According to r2SCAN, an N vacancy with added Cl near the SiO<sub>2</sub>/Si<sub>3</sub>N<sub>4</sub> interface (1.1 Å into the amorphous SiO2 from interface 1) (remark: one site in one model; the defect moves or rebonds away from this site; its rebonding leaves an atom further out short of a bond; not checked against measurements) has a dissociation energy for release of a free Cl atom, defect charge q = 0 in both initial and final states of 1.04 eV, an E<sub>b</sub>(Cl) at E<sub>F</sub> = E<sub>V</sub> of a-Si<sub>3</sub>N<sub>4</sub> (vs. free Cl atom, E<sub>b</sub> > 0 means bound) of 2.60 eV, an energy required to remove the Cl atom to a free atom, with the Fermi level at midgap of amorphous Si<sub>3</sub>N<sub>4</sub> of 1.04 eV and an energy released on binding a free Cl atom, with the Fermi level at the conduction-band minimum of amorphous Si<sub>3</sub>N<sub>4</sub> of -0.12 eV. At the transition-state theory on RPBE with PBEsol's prefactor level, a single W adatom at a B step (with a triangular microfacet) of Ru(0001) (remark: the same calculation in r2SCAN+rVV10 missed its lab check on barriers; the adatom is metastable, as it's lower once it enters or rearranges the surface) shows a Γ<sub>hop</sub> per path for step descent at 25 °C of 4e-06 s⁻¹, a Γ<sub>hop</sub> per path for step descent at 100 °C of 0.015 s⁻¹, a Γ<sub>hop</sub> per path for step descent at 250 °C of 180 s⁻¹ and a Γ<sub>hop</sub> per path for step descent at 400 °C of 32000 s⁻¹. At the level of a mean-field microkinetic model on optB88-vdW//rev-vdW-DF2 (worse than guessing on published processes), the thermal ALD process for NiSi with NiCl<sub>2</sub> as the first precursor and SiH<sub>3</sub>CH<sub>3</sub> as the second reactant on Ni- and Si-co-terminated NiSi(111) (doses: 10 Pa for 2 s then 100 Pa for 10 s, with 5 s purges) (remark: this model missed its lab check; growth may be false or begin too cold, as the functionals may put it too far downhill; growth from the precursor alone may be false; saturation is unsure, as dense layers rebuild the surface; self-limited growth, off the film's composition, with solid C favoured) shows a net Si deposition per ALD cycle at 300 °C of 0.038 atoms/nm². According to binary-encounter-Bethe (BEB) theory on G0W0 levels//ωB97X-D3(BJ), gaseous AlH (name: aluminium monohydride) (remark: not checked against measurements) has a total ionization cross section at an incident electron energy of 10 eV of 0.653 Å², a total ionization cross section at an incident electron energy of 12 eV of 1.35 Å², a total ionization cross section at an incident electron energy of 15 eV of 2.35 Å², a total ionization cross section at an incident electron energy of 20 eV of 3.61 Å², a total ionization cross section at an incident electron energy of 30 eV of 4.68 Å² and a total ionization cross section at an incident electron energy of 50 eV of 4.89 Å². According to binary-encounter-Bethe (BEB) theory on G0W0 levels//ωB97X-D3(BJ), gaseous W(vinyl)Cl5 (name: pentachloro(vinyl)tungsten) (remark: not checked against measurements) has a peak value of the total electron ionisation cross-section Q<sub>ion</sub> of 27.7 Å² and an electron energy at the peak of the ionisation cross section of 68 eV. According to PBEsol, the band of the O-H stretch of weakly hydrogen-bonded OH bonded to Si (the lower in wavenumber of 2 such; 2 modes per cell) at the reacting site before the step O-H* + Mo(NtBu)2(NMe2)2 → O-Mo(NtBu)2(NMe2)* + HNMe2 on SiO<sub>2</sub>(101) (α-cristobalite, 4.9 single silanols/nm²) (1.6 nm² cell) (remark: not checked against measurements) has an IR intensity per cell from the dynamic dipole normal to the surface of 29 km/mol. At the r²SCAN ΔSCF on r²SCAN+rVV10 geometries level, a Cl atom (in BCl2; bonded to B; one of 2 alike) of reacted BCl3 (split into BCl2F (with F from the slab, with no bond to the surface) and Cl (on Al)) on AlN(10-10), with one F on each top Al and one H on each top N (coverage 1.08 per nm²) (remark: not checked against measurements; other products may be lower) shows an E<sub>B</sub>(Cl 2p3/2) − E<sub>B</sub>(Cl 2p3/2, Cl bonded to B in BCl<sub>3</sub> gas) of -0.46 eV, an initial-state component of the Cl 2p3/2 binding energy shift with respect to Cl bound to B in gaseous BCl<sub>3</sub> of 0.19 eV and a final-state contribution to the Cl 2p3/2 core-level shift relative to Cl bonded to B in gas-phase BCl<sub>3</sub> of -0.65 eV. At the RPBE//rev-vdW-DF2 level, bond cleavage in N<sub>2</sub>H<sub>4</sub>* yielding NH<sub>2</sub>NH* and H* on the (111) facet of Ir after preadsorption of 1.9 C5H4Et per nm² (1.61 nm² cell) (remark: any barrier to entering the layer is left out) shows an E<sub>TS</sub> relative to the gas-phase reactant of 0.50 eV. According to B2GP-PLYP-D3(BJ)//ωB97X-D3(BJ), the gas-phase dissociative ionization e⁻ + Pt(CO)3(SMe2) → Pt(CO)3⁺ + Me2S + 2 e⁻ (remark: not checked against measurements) has a thermochemical reaction threshold ΔE(0 K) of 9.30 eV. According to r²SCAN+rVV10, Na/B co-substituted wurtzite ZnO with cation-site fractions of 25% Na and 25% B (stress-free, one quasi-random Zn24Na12B12O48 cell) has an effective coordination number (ECN) of O of 1.8 and a mean bond length of oxygen atoms of 1.554 Å. At the r2SCAN level, a Ge dangling bond (backed by three Ge) with added OH near the HfO<sub>2</sub>/Ge(001) interface (0.4 Å into the Ge from interface 1, the upper (001) face of Ge against HfO2) (remark: one site in one model; the site was built around H, so may be tight; a lower structure may be missing; the passivant also bonds to other atoms; includes a wider rearrangement of the stack; not checked against measurements) shows a ΔE of passivation with O<sub>2</sub> and H<sub>2</sub> molecular references at E<sub>F</sub> = E<sub>midgap</sub>(Ge), negative = exothermic of -2.82 eV and a passivation reaction energy ΔE<sub>r</sub> (products minus reactants, H<sub>2</sub>O source, 1/2 H<sub>2</sub> by-product, E<sub>F</sub> at mid-gap of Ge) of -0.33 eV. According to PBE0-D3(BJ)/SMD//B3LYP-D4, the oxidation of the Si–H bond in the silicon cluster model Si(SiH<sub>3</sub>)<sub>3</sub>–H by aqueous H<sub>2</sub>O<sub>2</sub> (1 further explicit water, etchant at 1 mol/L, multistep oxidation) (remark: this method missed its lab check) has a Gibbs energy change ΔG for forming the prereaction complex from the separated reactants at 25 °C of 27.9 kJ/mol, a relative Gibbs energy of TS1 (Si-O formation, 25 °C, separated reactants taken as zero) of 146.2 kJ/mol, a Gibbs free energy of the intermediate (adduct) relative to the separated reactants at 25 °C of 138.8 kJ/mol, a free energy of the second transition state (formation of the H-O bond with cleavage of the Si-H and O-O bonds) with respect to the isolated reactants at 25 °C of 149.0 kJ/mol and a Gibbs free energy of the product complex relative to the separated reactants at 25 °C of -377.2 kJ/mol. At the HISS level, Mg on Ga's site with added H near the interface of amorphous Al2O3 on β-Ga2O3(-201) (2.2 Å into the β-Ga2O3 from interface 1) (remark: one site in one model; shallow levels aren't counted; its depth differs with its charge) shows a stable charge across the gap of β-Ga2O3 of 0.00 e. At the HSE06 on r²SCAN geometries level, InGaZnO4 (R3m) with Te on 11.1% of the In sites (1.4×10²¹ cm⁻³) (crystal with Ga and Zn in separate layers, periodic array of neutral dopants, at the undoped r2SCAN lattice, site symmetry m, no spin-orbit coupling) (remark: not checked against measurements) shows a calculated host E<sub>g</sub> without dopants of 2.995 eV. At the RPBE at r²SCAN's lattice level, the Si–Zr complex (Si<sub>Hf</sub>–Zr<sub>Hf</sub>) in monoclinic HfO<sub>2</sub> (P2<sub>1</sub>/c) (charge -1, C1 symmetry) shows an average distance between the defect Si atom and 3 neighboring O atoms of 1.705 Å. At the r²SCAN on r²SCAN+rVV10 geometries level, an Al atom (in C2H6Al; bonded to 2 C, and to 2 O of the surface) of the adsorbed product of the step O-H* + AlMe3 → O-AlMe2* + CH4 on hydroxylated w-ZnO(10-10), 3.0 OH_t + 3.0 OH_b + 3.0 H<sub>2</sub>O per nm² (coverage 0.75 per nm²) (remark: the product may have lower forms) shows a net Bader charge of the aluminum atom in the ground state of 2.37 e, a net Bader charge of the core-ionized aluminum atom, core-hole charge included of 2.59 e and an adsorbate's uptake of Bader electrons in response to core ionisation (overstates the charge transfer) of 0.24. At the HISS + one-dimensional multiphonon theory with HSE06 coupling level, the Al–Ni complex (Al<sub>Si</sub>–Ni<sub>i</sub>) in Si (net spin 1 μB at charge 0 and 0 μB at charge -1) (remark: other routes probably dominate; depends on where the coupling is taken; such values missed their lab check badly, and real capture can be far faster) shows a direct multiphonon electron capture cross-section at 300 K, charge state 0 of 9.7e-19 cm². According to ωB97M-V/SMD//B3LYP-D4, the third transition state in the aqueous cleavage of the Si-Si bond of SiH2-SiH2 in the ring SiH2(SiH2)4 (a cluster model of amorphous silicon) by OH⁻ (3 further explicit waters, etchant at 1 mol/L, associative path; at this point: H transfer) has an IAO partial charge of the central Si of 0.85 e and a q<sub>IAO</sub>(leaving Si) of -0.10 e. At the ωB97M-V//PBE0-D3(BJ) level, the gas-phase reaction GaCl2(NHtBu) → GaCl2(NH2) + Me2C=CH2 (remark: not checked against measurements) shows a ΔG<sub>r</sub> at 298 K and 1 bar of 10 kJ/mol and a ΔG<sub>r</sub> at 500 K and 1 bar of -28 kJ/mol. At the HSE06 on r²SCAN geometries level, a metal with a share of the trapped electrons at interstitial H (charge -1; with two electrons trapped on metals) in a-In–Ga–Zn–O with cation ratio In:Ga:Zn = 1:1:4 (remark: such values missed their lab check; a learned potential made the glass; most sites may ionize in a larger cell; some sites aren't minima in HSE06; some sites include a lasting rearrangement of the glass; most sites are probably less stable than at charge +1) shows an arithmetic mean of the unsigned ⁷¹Ga quadrupole couplings C_Q (eQV_zz/h) at 5 such gallium sites of 24.2 MHz, a ⁷¹Ga QCC magnitude (C_Q), min. of 5 sites where the metal is Ga of 11.8 MHz, a maximum absolute ⁷¹Ga quadrupolar coupling constant C_Q among 5 sites where that atom is Ga of 37.8 MHz and a ⁷¹Ga NMR C_Q magnitude spread (1σ, 5 sites where that atom is Ga) of 10.1 MHz. According to PBEsol, Mn-for-Al substitution at the Σ11 (113)[1-10] STGB of L1₂-ordered Al<sub>3</sub>Sc (0.9 solute atoms per nm²) (remark: not checked against measurements; the functionals disagree on the sign) has a most-stable-site segregation energy, bulk Al<sub>3</sub>Sc same-site reference, negative when bound of 0.06 eV. At the HSE06+rVV10 on r²SCAN+rVV10 geometries level, Zr/1T-ZrS<sub>2</sub> monolayer with one upper-face S monovacancy (one Zr atom, no substrate) (remark: the same calculation in r2SCAN+rVV10 missed its lab check) shows an adsorption energy at the most stable site, relative to the isolated atom (positive = bound) of 6.37 eV, an energy of the transition state for crossing the sheet, with the free atom as zero of -3.92 eV, an energy relative to an adatom on the pristine sheet at its deepest site of -0.80 eV and an energy relative to an adatom on the pristine sheet at the transition state for passing through of 1.65 eV. According to r²SCAN+rVV10, the etch step *TiF + *O + HF(g) + HF(g) → *TiF-F + *O-H + HF(g), where F is shared with Ti (HF splitting its H-F bond over TiF and O, with a second HF as the proton's relay) on fluorinated anatase TiO2(101), with 5.2 terminal F and 5.2 bridging F per nm² (at a site with one Ti that starts bonded to O at 1.86, O at 1.93, O at 1.93, O at 1.96, O at 2.00 and F at 1.98 Å, 1.16 nm² cell) has a calculated electronic gap of the starting thin slab model, counting surface states of 2.93 eV and a calculated thin-slab E<sub>gap</sub> incl. surface states after reaction and desorption of any volatile product of 2.93 eV. At the DD-RSH-CAM level, an interstitial Mo atom in Al<sub>3</sub>GaP<sub>4</sub> (P-43m) (an ordered alloy) (remark: a lower state may be missing; a further charge may be stable; this method missed its lab check) shows a lower end of the stable charge-state range of 0.00 e.